Computed values

crystal, space group, case, method, remark, result
reduced-density amorphous InGaZnO4 (ρ = 5.24 g cm⁻³), -, "Ga atom (neighbours O at 1.83, 1.83 and 1.88 Å; H at 1.59 Å; nearest metal Zn at 3.06 Å; 1.59 Å from the defect) at an O vacancy holding two H (charge 0; as two H on metals; the missing O was bonded to 2 Ga and 2 Zn; nearest metals Ga at 1.8 Å, Zn at 2.1 Å, Ga at 2.7 Å, Zn at 2.7 Å and Zn at 3.6 Å)", HSE06 on r²SCAN geometries, such values missed their lab check; a learned potential made the glass; includes a lasting rearrangement of the glass, quadrupole coupling C_Q of ⁷¹Ga 17.7 MHz; field-gradient asymmetry η 0.83
the reaction Ru(chd)(CO)3* → Ru(chd)(CO)2* + CO* on Ru/Si-terminated CsCl-type RuSi(110) precovered with 12.9 Si per nm², -, "1.7 nm² cell, chd: 1,3-cyclohexadiene", harmonic transition-state theory on rev-vdW-DF2, "this method missed its lab check on clean surfaces' barriers; may be too fast, as any rise to the separated fragments isn't counted", log10 of the forward rate constant in s⁻¹ (200 °C) 1.8; log10 of the forward rate constant in s⁻¹ (300 °C) 3.4; log10 of the forward rate constant in s⁻¹ (400 °C) 4.6; log10 of the reaction probability per collision from the gas (300 °C) -8.2
"hydroxylated monoclinic ZrO2(-111), with 4.5 bridging OH per nm²", -, "reaction O-H* + butanal → O-(butanal·H)*, 1.33 nm² cell, gas at 10 Pa", transition-state theory on ωB97M-V//r²SCAN+rVV10, "r2SCAN+rVV10 missed its lab check on sticking probabilities; includes a rearrangement of the surface; the product can fall back, so it assumes a further step that takes 1 s", "log10 of the net rate per site in s⁻¹, ignoring competing reactions (150 °C) -9.3; log10 of the net rate per site in s⁻¹, ignoring competing reactions (250 °C) -10.2; log10 of the net rate per site in s⁻¹, ignoring competing reactions (350 °C) -10.9; log10 of the net rate per site in s⁻¹, ignoring competing reactions (450 °C) -11.5"
aqueous Si-N bond scission in Si(NH2)2F-NHSiH3 (a cluster representing silicon nitride) by HF in the presence of H3O⁺, -, "microsolvated by 3 additional H2O, c(preassociated etchant) = 1 mol/L, associative path", ωB97M-V/SMD//B3LYP-D4, this method missed its lab check, "Gibbs energy of the fourth transition state relative to the separated reactants (2 H transfers, 25 °C) -90.9 kJ/mol; Gibbs energy of the fourth intermediate relative to the separated reactants (adduct, 25 °C) -147.7 kJ/mol; Gibbs energy of the fifth transition state relative to the separated reactants (Si-N breaks, 25 °C) -121.0 kJ/mol; Gibbs energy of the product complex relative to the separated reactants (25 °C) -162.5 kJ/mol"
bare NiAl(110), -, "Si atom (bonded to 2 Ni and Al of the surface) of reacted SiI4 (split into Si (on Al and Ni) and 4 × I (on Al and Ni)), coverage 1.08 per nm²", PBEsol ΔSCF on r²SCAN+rVV10 geometries, not checked against measurements; other products may be lower, "core-level Si 2p3/2 binding-energy shift (relative to Si bonded to 4 I in gaseous SiI4, after adding the adsorbate-free surface's work function) -4.98 eV"
O-site F in amorphous In-Zn mixed oxide ([In]:[Zn] = 5:1), -, "O site, d(In–O) = 2.04, 2.11, 2.15 Å in the defect-free cell, E_F = E_CBM, chemical potentials from ½F2 and ½O2", DD-PBE0, a learned potential made the glass; not checked against measurements; one site in one model; includes a lasting rearrangement of the glass, formation energy (charge -1) 1.50 eV
polar orthorhombic (Pca21) HfO2 with uncompensated vacancies on 4.69% of the O sites, -, "stress-free, Hf32O61 cell, uniform polarization reversal with oxygen crossing the cation planes, through Pbcm", r2SCAN, not checked against measurements, "switching barrier 149.8 meV per formula unit; energy of the reversed state relative to the start, with the dopants left in place 0.1 meV per formula unit; spontaneous polarization (half the charge switched along c) 67.6 μC/cm²"
monoclinic hafnium(IV) oxide, -, "substitutional silicon on the hafnium site neighboring substitutional nitrogen on the oxygen site, q = +3, 3-fold coordinated O site, host O–Hf bond lengths 2.04–2.14 Å", r2SCAN, such values missed their lab check, "initial-state O 1s binding-energy shift from the perfect crystal (one atom 1.9 Å from the defect's centre, the lower in value of 2 sorts there) 2.28 eV; initial-state O 1s binding-energy shift from the perfect crystal (one atom 1.9 Å from the defect's centre, the higher in value of 2 sorts there) 2.63 eV; initial-state O 1s binding-energy shift from the perfect crystal (one atom 2.2 Å from the defect's centre) 0.93 eV; initial-state O 1s binding-energy shift from the perfect crystal (one atom 2.3 Å from the defect's centre) 1.04 eV; initial-state O 1s binding-energy shift from the perfect crystal (mean over 2 atoms 2.7 Å from the defect's centre) 1.07 eV; initial-state O 1s binding-energy shift from the perfect crystal (mean over 2 atoms 3.1 Å from the defect's centre) 0.72 eV"
an O vacancy near the interface of SiO2 on 4H-SiC(1-100), -, "1.2 Å into the amorphous SiO2 from interface 2, at a site bonded to 2 Si, Fermi level at the VBM of 4H-SiC, against O2 molecules", HISS, one site in one model; not checked against measurements, formation energy (charge +2) 5.34 eV; formation energy (charge +1) 5.84 eV; formation energy (charge 0) 6.17 eV
monoclinic (P21/c) ZrO2 with S on 6.25% of the anion sites, -, Zr32O60S4 cell at its equilibrium lattice parameters, r2SCAN, not checked against measurements, computed band gap (counting any defect levels) 2.6 eV
α-cristobalite SiO2(101) with 4.9 Q3 silanols (single Si-OH) per nm², -, "reaction O-Hf(NEtMe)3* → O-Hf(NEtMe)(NMeCHMe)* + HNEtMe (hydrogen transfer between ligands; following O-H* + Hf(NEtMe)4 → O-Hf(NEtMe)3* + HNEtMe; the grafted Hf is bonded to one O and one OH of the surface), 1.63 nm² slab cell", rev-vdW-DF2//r²SCAN+rVV10, not checked against measurements, activation barrier 1.38 eV
interstitial H in a stack of amorphous Ta2O5 between TiN(001) electrodes, -, "1.1 Å from the electrode's outer plane at interface 1, 8.6×10¹³ per cm²", r2SCAN, one site in one model, "number of Bader electrons that the electrode gains from the defect 0.33; length of the H atom's shortest bond, to N 1.02 Å; Bader charge of the H atom 0.41 e"
Y3ReB7, No. 63, "r²SCAN geometry, a < c < b setting", LAK, -, "product ρλ of resistivity and mean free path (constant mean free path, along a) 24.9 ×10⁻¹⁶ Ω m²; product ρλ of resistivity and mean free path (constant mean free path, along b) 47.0 ×10⁻¹⁶ Ω m²; product ρλ of resistivity and mean free path (constant mean free path, along c) 50.2 ×10⁻¹⁶ Ω m²; product ρλ of resistivity and mean free path (constant mean free path, from the conductivity's mean over directions) 36.8 ×10⁻¹⁶ Ω m²"
tetraboron carbide (B4C), No. 8, interstitial iron, HSE06, a lower state may be missing; this method missed its lab check on levels, emission width at 300 K (hole capture at charge 0) 0.42 eV
"surface-fluorinated α-Al2O3(0001), 15.3 F nm⁻²", -, "ligand transfer F* + BBr3 → Br* + BFBr2, which hands Br to a top Al atom (originally bonded to 3 O and 3 F), lateral cell area of 1.37 nm²", ωB97M-V//r²SCAN+rVV10, not checked against measurements, "adsorption energy before reaction (negative if bound) -0.37 eV; reaction energy (from the separated reactants to the separated products, in the surface's lowest form found) 0.62 eV"
polar orthorhombic (Pca21) HfO2 with Ga on 12.5% of the cation sites and Ta on 12.5% of the cation sites, -, "stress-free, one quasi-random Hf24Ga4Ta4O64 cell, single domain, axis 1 the long one and 3 along the polarization as counted from fluorite", r2SCAN, not checked against measurements; the polar phase is strongly distorted, piezoelectric constant e31 -6.24 C/m²; piezoelectric constant e32 -3.66 C/m²; piezoelectric constant e15 -0.84 C/m²; piezoelectric constant e24 0.30 C/m²